- 4H-SiC (P63mc), Mn replacing C, on the 2a site with 4 Si neighbours at a mean 1.89 Å: HSE06 hybrid DFT shortest Mn–C separation, defect charge +2 2.08 angstrom, off-centre displacement of the Mn atom at charge +2 1.44 angstrom, shortest Mn–Si separation, defect charge +1 2.14 angstrom, off-centre displacement of the Mn atom at charge +1 1.04 angstrom, shortest Mn–Si separation, defect charge 0 2.08 angstrom, off-centre displacement of the Mn atom at charge 0 1.07 angstrom
- amorphous In-Ga-Zn oxide (In:Ga:Zn = 1:1:4), O atom (bonded to 1 Ga and 3 Zn; 2.84 Å from the defect) at interstitial H (charge -1; as a hydroxyl; nearest metals Zn at 2.2 Å, Zn at 2.7 Å, In at 2.7 Å, Zn at 2.7 Å and Zn at 2.8 Å): LAK on r²SCAN geometries (remark: such values missed their lab check; a learned potential made the glass; it may ionize in a larger cell; metals trap two of the electrons, and in HSE06 such forms are almost never as stable as charge +1) ¹⁷O QCC (C_Q) -3.12 MHz
- clean (110) surface of molybdenum, MoO2Cl2 adsorbed on a full inhibitor layer of diethyl sulfide (bound by Et2S → C2H5S* + C2H5*; 2.6 per nm²), less one molecule per cell,, 1.54 nm² cell, gas at 10 Pa: transition-state theory on optB88-vdW//r²SCAN+rVV10 (remark: not checked against measurements; the reference layer relaxed to a lower form; with estimated vibrations) log10 of the equilibrium site occupancy (fraction of sites) by the intact molecule at 400 °C, neglecting reactions 0.0
- silicon dangling bond with two Si neighbors and one O neighbor, near the interface between Si(001) and Al2O3, 0.6 Å into the Si from interface 1, the upper (001) face of Si against Al2O3, total charge 0, reaction: Si-H + H′2 → Si-H′ + HH′: r2SCAN meta-GGA (remark: one path at one site in one model; the same calculation in HSE06 missed its lab check) initial-state energy relative to the isolated neutral passivated site and gas-phase H2 0.13 eV, ETS − [E(neutral passivated site) + E(H2, gas)] 2.22 eV, ΔE of the final state (reference: passivated site alone at q = 0 and free H2) 0.13 eV